Simulation summary

We ran r²SCAN+rVV10 on orthorhombic C₇H₆BrNO (P2₁2₁2₁, orthorhombic) and found that its electron effective mass m_e* along the a direction is 3.8 m_0 and its electron effective mass along [010] is 17 m_0.

We ran r2SCAN on rhombohedral Na₂MgGeCl₆ (R3, rhombohedral) and found that its electron effective mass in the ab plane is 1.5 m_0 and its effective electron mass in the c direction is 0.70 m_0.

When trigonal TlErCdCl₆ (P-31c, trigonal) is calculated with r²SCAN+rVV10, the electron effective mass in the ab plane is 0.60 m_0 and the effective electron mass in the c direction is 1.5 m_0.

We ran r²SCAN+U+rVV10 on monoclinic MnPdBr₆ (C2/m, monoclinic) and found that its electron effective mass along [10−1] is 0.38 m_0, its electron effective mass along [101] is 1.8 m_0 and its electron effective mass along [010] is 2.0 m_0.

We ran r²SCAN+U on monoclinic double perovskite Sr₂CoWO₆ and found that its electron effective mass along [010] is 2.3 m_0, its effective electron mass in the c direction is 2.3 m_0 and its electron effective mass perpendicular to the bc plane is 5.1 m_0.

We ran r2SCAN on monoclinic SrMg₃SnN₄ (Cm, monoclinic) and found that its electron effective mass along [010] is 0.21 m_0, its effective electron mass at 13° to the ab-plane normal is 0.22 m_0 and its effective electron mass at 13° to the a direction is 0.26 m_0.

We ran r²SCAN+rVV10 on monoclinic Se₂Cl₂ (P2₁/c, monoclinic) and found that its electron effective mass m_e* at 10° to [10−1] is 0.62 m_0, its electron effective mass along [010] is 5.3 m_0 and its effective electron mass at 22° to the ab-plane normal is 5.4 m_0.

We ran r²SCAN+rVV10 on monoclinic C₁₈H₄N₂O₄ (P2₁/c, monoclinic) and found that its electron effective mass along [010] is 0.99 m_0 and its effective electron mass in the c direction is 11 m_0.

We ran r²SCAN+U on orthoferrite SmFeO₃ (Pnma, orthorhombic) and found that its electron effective mass m_e* along the a direction is 2.3 m_0, its effective electron mass in the c direction is 6.5 m_0 and its electron effective mass along [010] is 7.0 m_0.

We ran r²SCAN+rVV10 on monoclinic Ba₄CuInS₆ (P2₁/c, monoclinic) and found that its effective electron mass at 2° to the a direction is 0.37 m_0, its electron effective mass along [010] is 0.65 m_0 and its effective electron mass at 2° to the ab-plane normal is 1.2 m_0.

When tetragonal BeGeP₂ (I-42d, tetragonal) is calculated with r2SCAN, the electron effective mass in the ab plane is 0.34 m_0 and the effective electron mass in the c direction is 0.65 m_0.

When triclinic C₁₄H₁₂Br₂N₈O₄Pd (P-1, triclinic) is calculated with r²SCAN+rVV10, the electron effective mass m_e* at 6° to [110] is 1.8 m_0, the electron effective mass along a direction 13° from [001] is 3.6 m_0 and the electron effective mass m_e* at 18° to [1−10] is 30 m_0.

When orthorhombic FrCuPuTe₃ (Cmcm, orthorhombic) is calculated with r²SCAN+rVV10, the effective electron mass in the c direction is 6.3 m_0.

When Na3TlRh2O6 (C2/m) is calculated with r2SCAN, the effective electron mass at 3° to the ab-plane normal is 0.58 m_0 and the effective mass of electrons in the plane perpendicular to that direction is 0.53 m_0.

When triclinic Ba₂Cu₃MgF₁₄ (P-1, triclinic) is calculated with r2SCAN, the electron effective mass m_e* along the a direction is 8.0 m_0.

When triclinic C₁₄H₁₅N₃O₄S (P-1, triclinic) is calculated with r²SCAN+rVV10, the effective electron mass at 4° to the a direction is 11 m_0.

When C4H12Cl4S2Zr (Cc) is calculated with r²SCAN+rVV10, the electron effective mass along [101] is 7.2 m_0 and the electron effective mass m_e* at 16° to [10−1] is 43 m_0.

We ran r2SCAN on Na3Sc3ZrS8 (R-3m) and found that its electron effective mass in the ab plane is 0.76 m_0 and its effective electron mass in the c direction is 1.6 m_0.

We ran r²SCAN+rVV10 on RbGe3As3 (Pnma) and found that its electron effective mass along [010] is 0.15 m_0, its electron effective mass m_e* along the a direction is 1.1 m_0 and its effective electron mass in the c direction is 1.3 m_0.

When rhombohedral Li₃Pm₃ZrSe₈ (R-3m, rhombohedral) is calculated with r²SCAN+rVV10, the electron effective mass in the ab plane is 0.44 m_0 and the effective electron mass in the c direction is 1.2 m_0.

When monoclinic Ca₃Cu₂Ni(PO₄)₄ (P2₁, monoclinic) is calculated with r²SCAN+U, the electron effective mass along [010] is 3.6 m_0.

We ran r2SCAN on rhombohedral Ta₃Sb(PO₄)₆ (R3, rhombohedral) and found that its electron effective mass in the ab plane is 5.1 m_0 and its effective electron mass in the c direction is 9.4 m_0.

We ran r²SCAN+rVV10 on monoclinic C₁₅H₁₉NO₃ (P2₁, monoclinic) and found that its electron effective mass m_e* along the a direction is 8.6 m_0 and its electron effective mass along [010] is 23 m_0.

We ran r2SCAN on Rb2Pb3O6 (C2/m) and found that its electron effective mass along a direction 4° from [001] is 2.5 m_0, its electron effective mass along [010] is 3.0 m_0 and its effective electron mass at 4° to the a* axis is 3.1 m_0.

We ran r2SCAN on trigonal LiRaGaF₆ (P312, trigonal) and found that its electron effective mass in the ab plane is 0.52 m_0 and its effective electron mass in the c direction is 0.53 m_0.

We ran r²SCAN+rVV10 on orthorhombic AlNbCl₈ (Cmcm, orthorhombic) and found that its electron effective mass m_e* along the a direction is 6.3 m_0, its effective electron mass in the c direction is 8.2 m_0 and its electron effective mass along [010] is 13 m_0.

When orthorhombic Na₃VOS₃ (Pnma, orthorhombic) is calculated with r2SCAN, the electron effective mass along [010] is 2.8 m_0 and the electron effective mass m_e* along the a direction is 4.5 m_0.

When rhombohedral LiBi(BO₃)₂ (R-3, rhombohedral) is calculated with r2SCAN, the electron effective mass in the ab plane is 0.85 m_0 and the effective electron mass in the c direction is 49 m_0.

When Cs2SnS14 (P21/c) is calculated with r²SCAN+rVV10, the effective electron mass at 5° to the a direction is 1.1 m_0, the electron effective mass along [010] is 2.5 m_0 and the effective electron mass at 5° to the ab-plane normal is 3.2 m_0.

We ran r2SCAN on hexagonal MnSe (P6₃mc, hexagonal) and found that its electron effective mass in the ab plane is 2.0 m_0 and its effective electron mass in the c direction is 2.1 m_0.

We ran r2SCAN on orthorhombic CaGa₄S₇ (Pmn2₁, orthorhombic) and found that its electron effective mass m_e* along the a direction is 0.25 m_0, its effective electron mass in the c direction is 0.70 m_0 and its electron effective mass along [010] is 1.3 m_0.

We ran r²SCAN+rVV10 on triclinic C₆H₂₀N₂O₉Pt (P-1, triclinic) and found that its effective electron mass at 5° to the a direction is 19 m_0 and its electron effective mass at 12° from the b axis is 49 m_0.